DFT results

rearrangement of Hf(NH3)Cl2* into Hf(HCl)(NH2)Cl* on the Hf/N termination of HfN(100) by harmonic transition-state theory on RPBE//rev-vdW-DF2 (remark: only an estimate, as no saddle converged) => decadic logarithm of the forward rate coefficient in s⁻¹ at 200 °C -3.0, decadic logarithm of the forward rate coefficient in s⁻¹ at 300 °C -0.2, decadic logarithm of the forward rate coefficient in s⁻¹ at 400 °C 1.8, log10(k_rev/s⁻¹) at 300 °C 12.2
elementary step CH2CHCH* → CH2CH* + CH* on TiN(100) with mixed N/Ti termination by harmonic transition-state theory on optB88-vdW//rev-vdW-DF2 (remark: the same calculation in rev-vdW-DF2 missed its lab check on barriers) => decadic logarithm of the forward rate coefficient in s⁻¹ at 200 °C -6.1, decadic logarithm of the forward rate coefficient in s⁻¹ at 300 °C -2.8, decadic logarithm of the forward rate coefficient in s⁻¹ at 400 °C -0.5, common logarithm of the rate constant of the back reaction in s⁻¹ per site, at 300 °C and unit coverages 7.0
reaction Si3H8* → SiH3SiHSiH3* + H* on Si-terminated tetragonal MoSi2(112) precovered with 1.8 C6H6 per nm², 1.65 nm² cell by harmonic transition-state theory on rev-vdW-DF2 (remark: this method missed its lab check on clean surfaces' barriers) => decadic logarithm of the forward rate coefficient in s⁻¹ at 200 °C 5.0, decadic logarithm of the forward rate coefficient in s⁻¹ at 300 °C 6.1, decadic logarithm of the forward rate coefficient in s⁻¹ at 400 °C 6.8, log10 of the reactive sticking coefficient at 300 °C, neglecting site blocking by the layer -4.5
SiBr2CH3(a) → CH3(a) + SiBr2(a) at the Si-terminated Mo5Si3(110) surface by harmonic transition-state theory on RPBE//rev-vdW-DF2 => decadic logarithm of the forward rate coefficient in s⁻¹ at 200 °C 1.9, decadic logarithm of the forward rate coefficient in s⁻¹ at 300 °C 3.8, decadic logarithm of the forward rate coefficient in s⁻¹ at 400 °C 5.2, common logarithm of the rate constant of the back reaction in s⁻¹ per site, at 300 °C and unit coverages 2.3